At the r2SCAN meta-GGA level, an O atom (bonded to 1 In, 2 Ga and 1 Zn at 1.84 to 2.23 Å) in amorphous InGaZnO_x (In/Ga/Zn molar ratio 1/4/1) (defect-free, melt-quenched sample 4) (remark: such values missed their lab check; a learned potential made the glass) shows a nuclear quadrupole coupling constant C_Q of ¹⁷O of 2.46 MHz and a quadrupole asymmetry parameter η of 0.64.
At the HSE06 on r2SCAN geometries level, an O atom (bonded to 2 In and 1 Ga at 1.90 to 2.07 Å) in amorphous In-Ga oxide (In:Ga = 3:1) (defect-free, quenched sample 8) (remark: such values missed their lab check; a learned potential made the glass) shows a nuclear quadrupole coupling constant C_Q of ¹⁷O of 4.62 MHz.